Simulation summary

Ba<sub>3</sub>GeS<sub>4</sub> [P4/mmm] by BEEF-vdW -> hole mass (harmonic mean over directions) 0.446 m_e
Cs<sub>4</sub>Pb<sub>4</sub>I<sub>3</sub>Cl<sub>9</sub> [Pm], +3% biaxial strain in the (100) plane, other dimensions held by HSE06 hybrid DFT (remark: doubtful) -> hole mass (harmonic mean over directions) 1.874 m_e
GaAl<sub>4</sub>PAs<sub>4</sub> [Imm2] by r2SCAN-L -> hole mass (harmonic mean over directions) 0.285 m_e
PbCd<sub>2</sub>SeTe<sub>2</sub> [P3m1], at 2 GPa by HSE06 hybrid DFT (remark: doubtful) -> hole mass (harmonic mean over directions) 0.360 m_e
ScTlF<sub>6</sub> [R-3], on the lattice of InTlF6 by r2SCAN meta-GGA (remark: doubtful) -> hole mass (harmonic mean over directions) 5.636 m_e
Pb2SnS3 [Amm2], -0.5% uniaxial strain along [001] by r2SCAN+rVV10 (remark: doubtful) -> hole mass (harmonic mean over directions) 0.253 m_e
ZrTiS<sub>6</sub> [P-1] by BEEF-vdW -> hole mass (harmonic mean over directions) 0.758 m_e
Cd<sub>2</sub>SSe [P3m1], +3.38% shear strain between [11-20] and [1-100] by GGA-PBEsol -> hole mass (harmonic mean over directions) 0.227 m_e, energy relative to the unstrained cell 1.447 meV/atom, shear stress 0.518 GPa
C<sub>8</sub>H<sub>7</sub>BrO<sub>2</sub> [P-1], at 4 GPa by r2SCAN+D3(BJ) (remark: doubtful: two programs disagree under rVV10) -> hole mass (harmonic mean over directions) 2.079 m_e
GaPbIO<sub>6</sub> [P312] by r2SCAN+rVV10 -> hole mass (harmonic mean over directions) 0.630 m_e
Be<sub>2</sub>Zn<sub>5</sub>S<sub>4</sub>Se<sub>3</sub> [R3m] by GGA-PBEsol -> hole mass (harmonic mean over directions) 0.399 m_e
Cu<sub>2</sub>HgSiSSe<sub>3</sub> [Cm] by LMBJ -> hole mass (harmonic mean over directions) 0.457 m_e
CsPbInCl6 [P312] by WC (remark: doubtful) -> hole mass (harmonic mean over directions) 7.013 m_e
Kr [Fm-3m], at 2 GPa by rVV10 (remark: doubtful) -> hole mass (harmonic mean over directions) 1.197 m_e
Ge2Si3 [Imma], +2% biaxial strain in the (010) plane, other dimensions held by r2SCAN meta-GGA -> hole mass (harmonic mean over directions) 0.158 m_e, energy relative to the unstrained cell 10.82 meV/atom, mean in-plane stress, positive in tension 4.060 GPa
C<sub>7</sub>H<sub>8</sub>N<sub>4</sub>Se [P2<sub>1</sub>] by rMGGAC -> hole mass (harmonic mean over directions) 3.493 m_e
C<sub>16</sub>H<sub>6</sub>Cl<sub>2</sub>N<sub>4</sub> [P2<sub>1</sub>/c], at 6 GPa by r2SCAN+D3(BJ) -> hole mass (harmonic mean over directions) 1.670 m_e
Zn<sub>2</sub>AlNS<sub>2</sub> [Cmc2<sub>1</sub>] by r2SCAN meta-GGA -> hole mass (harmonic mean over directions) 0.594 m_e
GeH<sub>3</sub>Cl [Cmc2<sub>1</sub>] by MGGAC (remark: doubtful) -> hole mass (harmonic mean over directions) 1.712 m_e
Ba<sub>4</sub>C<sub>2</sub>N<sub>4</sub>Br<sub>2</sub>ICl [P1] by r2SCAN meta-GGA (remark: doubtful) -> hole mass (harmonic mean over directions) 3.476 m_e
Al<sub>5</sub>P<sub>2</sub>AsSb<sub>2</sub> [R3m], R3m order with 21% unlike pairs by r2SCAN meta-GGA -> hole mass (harmonic mean over directions) 0.318 m_e, energy relative to the R3m order with 29% unlike pairs -0.259 meV/atom
SrAl<sub>2</sub>PbO<sub>6</sub> [R32] by mBJ -> hole mass (harmonic mean over directions) 2.415 m_e
BSb [P42/mnm] by PBEsol+D3(BJ) -> hole mass (harmonic mean over directions) 0.289 m_e
Si4Ge3Sn [Pmm2], +1.5% biaxial strain in the (010) plane by GGA-PBEsol (remark: doubtful: the gap is so narrow that the bands may be inverted) -> hole mass (harmonic mean over directions) 0.113 m_e
BaSiS<sub>3</sub> [C2/m] by EV93 -> hole mass (harmonic mean over directions) 1.705 m_e
C<sub>12</sub>H<sub>10</sub>Cl<sub>2</sub>HgN<sub>2</sub>O<sub>4</sub> [P-1], at 2 GPa by rVV10 (remark: doubtful) -> hole mass (harmonic mean over directions) 1.946 m_e
cubic perovskite AgTaO<sub>3</sub> by DFT-LDA -> hole mass (harmonic mean over directions) 1.576 m_e, shear modulus (Hill average) 95.37 GPa, Young's modulus (Hill average) 252.8 GPa, elastic constant C11 494.7 GPa, elastic constant C12 113.8 GPa
Cd5SSeTe3 [R3m], +3% biaxial strain in the (0001) plane by GGA-PBEsol (remark: doubtful: the gap is so narrow that the bands may be inverted) -> hole mass (harmonic mean over directions) 0.146 m_e
triclinic Li4Rb3KTe4 [P-1] by GGA-PBEsol (remark: doubtful) -> hole mass (harmonic mean over directions) 0.759 m_e
Al5Ga3N8 [C222], -0.75% uniaxial strain along [100] by r2SCAN meta-GGA (remark: doubtful) -> hole mass (harmonic mean over directions) 0.579 m_e
Ca<sub>3</sub>Ga<sub>2</sub>O<sub>6</sub> [R-3c] by r2SCAN meta-GGA (remark: doubtful) -> hole mass (harmonic mean over directions) 4.143 m_e
LaNiO<sub>6</sub>Br [P312] by HISS (remark: not the ground state; doubtful) -> hole mass (harmonic mean over directions) 4.876 m_e